DFT results

1. H₂S adsorbed on hydroxylated monoclinic HfO₂(001) with 7.6 × 10¹⁴ bridging OH per cm², not dissociated, surface concentration 0.95E14 cm-2: RPBE-D3//r²SCAN+rVV10 (remark: not checked against measurements) adsorption energy (negative if bound) -0.50 eV
2. methylated amorphous SiO₂ as a model for SiOCH, with 2.8 Si–CH₃ nm⁻² and 1.4 OH nm⁻², inhibitor layer of 1,3-diisopropylimidazol-2-ylidene (bound by IiPr + H* → C9H17N2*), 1.45 nm² of surface per supercell: optB88-vdW//r²SCAN+rVV10 (remark: r2SCAN+rVV10 missed its lab check on layers' densities and losses; one more molecule would fit; one patch of a glass that a learned potential made; the slab may have a lower form) saturation coverage (until sites run out or further molecules gain over 0.5 eV less than the first) 0.7 molecules per nm²
3. clean W(110) surface, bis(ethylbenzene)molybdenum adsorbed on a full inhibitor layer of butanal (bound by butanal → C4H7O* + ½ H2; 4.0 per nm²), A = 1.48 nm², P = 10 Pa: transition-state theory on rev-vdW-DF2//r²SCAN+rVV10 (remark: not checked against measurements; with estimated vibrations) log10 of the equilibrium fractional coverage by the intact molecule, ignoring reactions (250 °C) -9.0
4. YNiIn₂ in Cmcm, no. 63, crystal structure from r2SCAN, cell edges a, c, b in order of increasing length: HSE06 + Boltzmann transport with a constant relaxation time (remark: the same calculation in r2SCAN missed its lab check on Hall coefficients for a constant mean free path) ordinary weak-field Hall coefficient at 295 K (negative if electron-like) (field along a) 1.96 ×10⁻¹⁰ m³/C, ordinary weak-field Hall coefficient at 295 K (negative if electron-like) (field along b) 3.15 ×10⁻¹⁰ m³/C, ordinary weak-field Hall coefficient at 295 K (negative if electron-like) (field along c) 4.25 ×10⁻¹⁰ m³/C, ordinary weak-field Hall coefficient at 295 K (negative if electron-like) (averaged over directions) 3.12 ×10⁻¹⁰ m³/C